Calculated properties

formula & symmetry & functional & Be K-edge XLD [Mb] & Bethe-Salpeter exciton binding energy E$_{b}$ of the first Be 1s absorption peak [eV] \\
\hline
ordered BeGe$_{0.5}$Si$_{0.5}$P$_{2}$ & No. 82 & BSE on r²SCAN & 0.80 & -2.5 \\
Hg$_{4}$BeSe$_{5}$ & No. 82 & BSE on r²SCAN & 1.30 & -4.1 \\
CdBeS$_{2}$ & No. 33 & BSE on r²SCAN & 1.60 & 0.0 \\
BeAl$_{2}$S$_{4}$ & No. 121 & BSE on r²SCAN & 11.18 & 0.1 \\
chrysoberyl (BeAl$_{2}$O$_{4}$) & - & BSE on r²SCAN & 22.48 & 0.7 \\
ordered BeSnAs$_{0.5}$P$_{1.5}$ & No. 5 & BSE on r²SCAN & 1.47 & -2.0 \\